DFT results

(SOF₃)(BF₄) (P3m1, No. 156) | BSE on r2SCAN | S K-edge linear dichroism: 1.85 Mb | Bethe-Salpeter exciton binding energy Eb of the first S 1s absorption peak: 6.6 eV
Ta₂WRe (113) (Cmmm, No. 65) | r²SCAN | γ_surf: 3.37 J/m2
Y₂Cr₂O₇ (I4₁/a, No. 88) | HSE06 with spin-orbit coupling where it matters, averaged at 300 K, over all directions (remark: without spin-orbit coupling) | HSE06 mean hole effective mass mh*: 4.13 m₀
Be₂Nb₂O₇ (C2/c, No. 15) | Boltzmann equation in r2SCAN | mean relative spectral width of the phonon modes at 300 K from Boltzmann transport theory at the r²SCAN level: 12.28 %
CoSbTe (P2/m, No. 10) | r²SCAN | E_form: -0.14 eV per atom
Ga₉ON₇ (P3m1, No. 156) | r2SCAN, for the best-conducting or the mean polarisation (remark: above a zero of ε1 at 1.19 eV that is too damped to count) | energy ħω_pl of the lowest plasma resonance (highest-conductivity or mean polarisation): 18.36 eV
Ga₄GeSi₂As₆Se₃ (C2, No. 5) | r²SCAN | net magnetization: 0.00 Bohr magnetons per atom
Sn₂Sb₂Te₂S₃ (P-3m1, No. 164) | HSE06+D3 | E_form: -0.29 eV per atom
ScSI (Pmmn) | HSE06 | calculated minimum direct band gap: 2.75 eV
Al3CrZr24N32 (Pm-3m), wavelength: 555, thickness: 200 | r2SCAN, for the best-conducting or the mean polarisation | energy ħω_pl of the lowest plasma resonance (highest-conductivity or mean polarisation): 1.94 eV
Zn₂GaO₂N (010) (Cmc2₁, No. 36) | r²SCAN | ionisation energy: 5.83 eV
zinc-blende SnC (F-43m, No. 216) | an independent-particle absorption spectrum (r2SCAN, shifted to HSE06's gap) | static birefringence Δn (IPA): 0.000 | polarization-dependent absorption edge shift: 0.00 eV | static refractive index in the independent-particle approximation: 2.83 | high-frequency dielectric constant ε∞ in the independent-particle approximation: 8.02 | calculated absorption onset relative to the band gap: 0.02 eV
cubic ZnIn2S4 (Fd-3m) | HSE06 | E_form: -0.76 eV per atom
BeCdSi₂P₄ (I-4, No. 82) | strained cells' stresses (r2SCAN) | longitudinal elastic modulus (AMSET input): 164 GPa
DySi₃O (P-3m1, No. 164) | Slack's formula on r2SCAN+rVV10's elastic constants | lattice thermal conductivity at 300 K from the Slack model: 10.7 W m-1 K-1
LuNbO₃ (Pnma, No. 62) | an independent-particle absorption spectrum (r2SCAN, shifted to HSE06's gap) | calculated absorption onset relative to the band gap: 0.16 eV | refractive-index anisotropy at 589 nm: 0.463 | refractive index at a wavelength of 589 nm: 3.24
ScZr₄B₄C₃ (P-3m1, No. 164) | r²SCAN | cell volume per atom: 11.7 A^3/atom
Zn₃Si₂As₆H₄ (I2₁2₁2₁, No. 24) | r2SCANh | calculated VBM–CBM gap: 2.24 eV
Ga₂Al₄S₉ (Cc, No. 9) | r²SCAN | calculated VBM–CBM gap: 2.75 eV
Mg₄SbBr₅ (I4₁/amd, No. 141) | r2SCAN+rVV10 | shear modulus μ: 21 GPa | tensile modulus: 51 GPa
Y3CN (P3m1) | r²SCAN | ρ_calc: 4.93 g/cm³ | cohesive energy Ec: 5.95 eV per atom | D(EF): 0.294 per eV per atom
GaN | G0W0@r2SCAN, before the exciton | calculated Eg (G0W0, no excitonic correction): 3.50 eV
Sr2MgTeO6 (I4/m) | PBE0 | cell volume per atom: 12.4 A^3/atom
ordered Cs₀.₅Rb₀.₅Al₃GeSb₂ (C2/c, No. 15) | Boltzmann equation in r2SCAN | ratio of coherence conductivity κc to total lattice thermal conductivity κL at 300 K (BTE with the r2SCAN functional): 19.49 % | mean relative spectral width of the phonon modes at 300 K from Boltzmann transport theory at the r²SCAN level: 1.37 %
Nb₂ON₂F (Fmmm, No. 69) | r²SCAN | incompressibility: 167 GPa
Y3GeS2 (Immm), (105) surface | r²SCAN | γ_surf: 0.85 J/m2
Li₄Bi₃ (P4/mmm, No. 123) | vdW-DF3-opt2 | E_form: -0.42 eV per atom
NiCd (210) (P4/mmm, No. 123), non-spin-polarized | r²SCAN | γ_surf: 1.33 J/m2
Cu2ZnSiTeSe3 (Cm) | r²SCAN | lattice thermal conductivity along the a axis at 300 K from the Boltzmann transport equation with r2SCAN: 5.48 W m-1 K-1 | lattice thermal conductivity along the b axis at 300 K (BTE, r2SCAN): 5.13 W m-1 K-1 | c-axis lattice thermal conductivity at 300 K from the Boltzmann transport equation with r2SCAN: 5.16 W m-1 K-1 | Λ50 at 300 K (phonon BTE, r2SCAN): 133.5 nm | mean κ_lat at 300 K with no phonon–isotope scattering (r2SCAN phonon BTE): 5.31 W m-1 K-1 | four-phonon contribution to the total scattering rate of heat-carrying phonons at 300 K (BTE, r2SCAN): 12.1 %
IrAlSi₆ (R-3, No. 148), wavelength: 193 | HSE06 | HSE06 refractive index at 193 nm: 1.47 | double refraction at 193 nm calculated from HSE06 hybrid-functional bands: 0.093
Sr₂TeF₂ (I4/mmm, No. 139) | r²SCAN | shear modulus μ: 27 GPa | tensile modulus: 68 GPa
NaHo₂Te₃ (P3m1, No. 156) | r²SCAN | incompressibility: 40 GPa